DFT results

Fe2Ir3RhPt3 (Cm) | hybrid DFT (HSE06) (remark: not the ground state; doubtful) | Fe₂Ir₄Pt₃–Fe₂Rh₄Pt₃ mixing energy (C2/m endmembers as reference) -0.119 meV atom⁻¹
monoclinic Fe₂Ir₂Rh₂Pt₃ (Cm) | DFT-LDA (remark: not the ground state; doubtful: it includes the strain energy of another functional's geometry) | Fe₂Ir₄Pt₃–Fe₂Rh₄Pt₃ mixing energy (C2/m endmembers as reference) -5.255 meV atom⁻¹